Simulation summary

(02-21) CoRe3 surface (R-3m)
functional: r2SCAN meta-GGA
surface energy: 3.12 J/m²

CsLu3N6Zr2 (P-3m1)
functional: r2SCAN meta-GGA
shear modulus μ: 93 GPa
Young's modulus: 231 GPa

F4O4Sn3 (P2/c), H interstitial
functional: the study of a defect in DD-RSH-CAM (with r2SCAN+rVV10's lattice and size correction)
H_i donor transition level below the CBM, calculated with DD-RSH-CAM: 0.19 eV
deepest defect level from the nearest band edge (DD-RSH-CAM): 0.19 eV
E_f(H_i⁺) at the VBM (DD-RSH-CAM, relative to H2 gas): -5.52 eV

(111) BGa4Ni12 surface (Im-3m)
functional: r2SCAN meta-GGA
r²SCAN adsorption energy E_ads of molecularly adsorbed H2O: -0.53 eV